Calculated properties

antipolar Pbca Hf$_{0.5}$Zr$_{0.5}$O$_{2}$ (011) slab in vacuum (12 cation layers), indexed on a 10.0 × 5.2 × 5.1 Å cell, Hf and Zr in alternate planes, bare by one-shot HSE06 on r2SCAN+rVV10 orbitals and geometries (remark: not checked against measurements) => surface energy (mean of both faces) 1.7 J/m2, energy relative to the bulk monoclinic (P21/c) phase 376.1 meV per cation, energy of the crystal that it was cut from relative to the bulk monoclinic (P21/c) phase 54.8 meV per cation
isolated ZnO(10$\bar{1}$0) slab of 6 cation planes built from the P6_3mc wurtzite phase, 2×1 cell, bare, doped with 1 Mg for Zn per 34 Å² cell, dopants in the second cation layer by r2SCAN+rVV10 (remark: this method missed its lab check) => segregation energy from the film's middle (negative if favorable) 0.005 eV per Mg